At the r2SCAN+rVV10 level, KGdGeS4 in P21 shows a mean Bader charge (K) of 0.85 e, a mean Bader charge (Gd) of 1.96 e, a mean Bader charge (Ge) of 1.40 e and a mean Bader charge (S) of -1.05 e.
At the r²SCAN level, Sr<sub>3</sub>Pd<sub>2</sub> in R-3 shows an electrons outside the atoms per formula unit of 0.05.